Calculated properties

1. tetragonal Ba2CaPd4Sn3 (P-4m2): DFT (r2SCAN) permittivity at 633 nm (ε1) -4.7, permittivity at 633 nm (ε2) 9.2
2. monoclinic La3Au2In4 (C2/m): DFT (r2SCAN) states at the Fermi level 0.59 per eV per atom